Computed values

| Compound | Space group | Case | Method | Remark | Change in net spin moment caused by a single vacancy [Bohr magnetons] |
|---|---|---|---|---|---|
| PbAl12O19 | P63/mmc | neutral O vacancy | DFT (r2SCAN) | - | 0.00 |
| YNb3O6 | P6_322, No. 182 | V_{Nb}× | DFT (r2SCAN) | - | 1 |
| Be7C2N2 | Fd-3m, No. 227 | V_{N}× | DFT (r2SCAN) | - | 0.74 |
| bixbyite-type Zr2ON2 | Ibca, No. 73 | V_{N}× | DFT (r2SCAN) | unsure | 0.00 |
| BaPtSn2 | Cmcm, No. 63 | V_{Ba}× | DFT (r2SCAN) | - | 0.00 |
| CaNd2Os3Si9 | Fmm2, No. 42 | V_{Ca}× | DFT (r2SCAN) | 4f moments left out | 0.00 |
| ScHf3N | Pmn2_1, No. 31 | V_{N}× | DFT (r2SCAN) | - | 0.00 |
| Mn2NiPd5 | Cmmm, No. 65 | V_{Mn}× | DFT (r2SCAN) | - | -3.51 |
| Ca2CuSbTe | P6_3/mmc, No. 194 | V_{Cu}× | r2SCAN+rVV10 | - | 0.00 |
| La8Sc8SbAsSe20Br2 | P1, No. 1 | V_{Sc}× | DFT (r2SCAN) | - | 1 |
| RbKSi2 | P23, No. 195 | V_{K}× | DFT (r2SCAN) | - | 0.93 |
| Y3MoO7 | C2221 | neutral Mo vacancy | r2SCAN+U | - | -6 |